| Compound | Case | Method | Remark | Result | experiment |
|---|---|---|---|---|---|
| Ru2Si/Si(001) contact, with interfacial P | - | r2SCAN with HSE06 band edges | this method failed its lab check | φBn 0.57 eV; φBp 0.55 eV | - |
| Ag(001) on LaScO3(001) (orthorhombic perovskite structure) | - | r2SCAN+rVV10 | this method failed a lab check: a work of adhesion's change between two substrates | interface separation energy 0.98 J/m2; W_adh (upper limit 2 × metal surface energy) 0.98 J/m2; contact angle θ 104 degrees | - |
| RuAl/Ga2AsSb(001) contact | - | r²SCAN | - | interfacial energy 0.99 J/m2 | - |
| Pt(111) on BeAl2O4(101) (olivine structure) | - | r2SCAN+rVV10 | this method failed a lab check: a work of adhesion's change between two substrates | interface separation energy 1.16 J/m2; W_adh (upper limit 2 × metal surface energy) 1.16 J/m2; contact angle θ 117 degrees | - |
| Bi(0001)/ZrO2-ended BaZrO3(001) interface | - | r2SCAN+rVV10 | this method failed a lab check: a work of adhesion's change between two substrates | interface separation energy 0.40 J/m2; W_adh (upper limit 2 × metal surface energy) 0.40 J/m2; contact angle θ 73 degrees | - |
| Sr2NI(10-14) with a BiCuS2(001) overlayer | - | r2SCAN+rVV10 | - | work of separation per unit area 0.85 J/m2; smallest cross-interface atomic separation 1.76 angstrom; potential step due to the interface dipole 1.89 eV | - |
| Ru2Si/Si(111) contact, with interfacial Al | - | r2SCAN with HSE06 band edges | this method failed its lab check | φBn 0.66 eV; φBp 0.46 eV | - |
| Fdd2 Ba3P4(110) on P-4m2 AlInAs2(100) [zincblende (110)] | - | r2SCAN+rVV10 with HSE06 band edges | - | VBM of Ba3P4 relative to AlInAs2 0.44 eV; CBM of Ba3P4 relative to AlInAs2 0.11 eV | - |
| crystalline VAlN2/ZrO2 interface, interfacial oxygen 7 nm⁻² | - | r²SCAN | a learned potential made the glass; this method failed its lab check | EWF 4.866 eV | - |
| NaI(100) with a Zr9S2(001) overlayer | - | r2SCAN+rVV10 | this method failed a lab check: work of separation | work of separation per unit area 0.78 J/m2 | - |
| Zr0.6Sc0.4O1.8 in contact with 4H-SiC | - | r²SCAN | a learned potential made the glass | density of the insulating layer 4.486 g cm⁻³; optical permittivity of the dielectric 4.206 | - |
| Yb3Ge5/c-BN(001) contact | - | r2SCAN with HSE06 band edges | this method failed its lab check | φBn 3.37 eV; φBp 2.41 eV | - |
| IrO2 on 3C-SiC(001) | - | r2SCAN with HSE06 band edges | this method failed its lab check | φBn 0.64 eV; φBp 1.58 eV | IrO2 on SiC (4H): Schottky barrier for electrons = 1.64 eV (298 K, as-deposited contact, zero-bias apparent barrier, I-V) |
| AlSb(110) with a W2C(101) overlayer | - | r2SCAN+rVV10 | this method failed a lab check: work of separation | work of separation per unit area 2.36 J/m2 | - |
| GexTi1−xO2 (x = 0.7) in contact with 4H-SiC | - | r2SCAN with hybrid band edges | a learned potential made the glass | valence band offset (barrier for holes) 3.026 eV | - |
| Al0.5B0.5O0.91N0.39 in contact with 4H-SiC | - | r²SCAN | a learned potential made the glass | density of the insulating layer 2.321 g cm⁻³; optical permittivity of the dielectric 2.659 | - |
| ferroelectric orthorhombic HfO2(100) with a LaSn3(110) overlayer | - | r2SCAN+rVV10 | - | smallest cross-interface atomic separation 2.33 angstrom; potential step due to the interface dipole -0.77 eV | - |
| Ti(0001)/Ga-ended Ti2GaC(0001) interface | - | r2SCAN+rVV10 | - | metal–substrate distance 2.19 angstrom | - |
| substitutional P at the SiO2/Si(001) interface, Si site, dimer model | areal density 1.69 × 10¹⁴ cm⁻² | r²SCAN | energies inside the oxide are probably several eV too high; an idealized interface; this method failed its lab check | energy difference ΔE (O site in the bulk-like region of SiO2 minus main interfacial site) 1.59 eV | - |
| LaGaxLu1−xO3 (x = 0.5)/CaxPb1−xZrO3 (x = 0.5) heterostructure, pseudomorphic on LaInO3(001) | - | a dielectric-dependent hybrid + SOC | - | VBM of LaGa0.5Lu0.5O3 relative to Ca0.5Pb0.5ZrO3 -0.659 eV; computed band gap Eg of LaGa0.5Lu0.5O3 6.408 eV; computed band gap Eg of Ca0.5Pb0.5ZrO3 4.360 eV | - |
| crystalline Ni3Al/Al2O3 interface, interfacial oxygen 4.5 nm⁻² | - | r²SCAN | a learned potential made the glass; this method failed its lab check | EWF 5.226 eV | - |
| Bi(0001) on LaGaO3(100) (orthorhombic perovskite structure) | - | r2SCAN+rVV10 | - | metal–substrate distance 2.61 angstrom | - |
| P4/mmm SrNb4O6(001) on F-43m GaP(110) | - | r2SCAN+rVV10 | this method failed a lab check: work of separation | work of separation per unit area 0.87 J/m2 | - |
| R-3m NaYS2(0001) on C2/c Ta2O5(110) | - | r2SCAN+rVV10 with HSE06 band edges | - | VBM of NaYS2 relative to Ta2O5 1.61 eV; CBM of NaYS2 relative to Ta2O5 0.10 eV | - |